DFT results

Calculations on the band of the Ge-H stretch of GeH bonded to three Ge (one mode per cell) at the reacting site after the step Si2H6(g) → Si2H5* + H* (at neighbouring atoms of two dimers in one row (bare Ge and bare Ge)) on clean, 2×1-reconstructed (001) face of germanium (2.6 nm² surface cell) with PBEsol (remark: the product may have lower forms) yield a mean internuclear distance r of the bonds taking part in the stretch of 1.558 Å.
Calculations on a Ga atom (neighbours O at 1.78, 1.82 and 1.91 Å; nearest metal In at 3.09 Å; 1.77 Å from the defect) at an O vacancy (charge +1; the missing O was bonded to 2 In and 1 Ga; nearest metals In at 1.7 Å, Ga at 1.8 Å, In at 2.5 Å, Ga at 2.9 Å and Zn at 3.0 Å) in a-InGaZnO (In:Ga:Zn = 2:3:1) with r2SCAN (remark: a learned potential made the glass; this form is never the stable one in HSE06) yield an atomic s spin population ρ_s in the PAW sphere of 0.037 electrons, a n_p↑ − n_p↓ within the atomic PAW sphere of 0.069 electrons and a d contribution to the atomic spin moment inside the PAW sphere of 0.014 electrons.
Calculations on the ISF on (111) in a chemically disordered fcc Al0.833Ag0.167 alloy (segregation-free) with PBEsol on r²SCAN geometries (remark: the same calculation in r2SCAN missed its lab check) yield a stacking fault energy (SFE) of 173 mJ/m².
Calculations on a gain peak (mostly the Si-H stretch of SiH bonded to three Si) in the infrared difference spectrum (after less before, reacting groups only, field normal to the surface, 20 cm-1 line width) of the step Si-H* + SiMe3Cl → Si-SiMe3* + HCl on dimerized Si(100) slab (2×1 reconstruction, one terminal H per dimer atom) (1.2 nm² surface cell) with r²SCAN+rVV10 (remark: the product may have lower forms) yield a harmonic normal-mode frequency of 2181 cm⁻¹.